Calculated properties

α-cristobalite SiO2(101) with 4.9 single silanols per nm², band of the rock of CH3 bonded to C (mixed with the C-C stretch of CH3 bonded to C; symmetric N-C stretch of CH2 bonded to C and N; the 3rd highest in wavenumber of 7 such; one mode per cell) at the reacting site after the step O-H* + Hf(NEt2)4 → O-Hf(NEt2)3* + HNEt2, 1.6 nm² cell
functional: DFT (PBEsol)
remark: such values missed their lab check in r2SCAN+rVV10; the product may have lower forms
harmonic wavenumber: 871 cm-1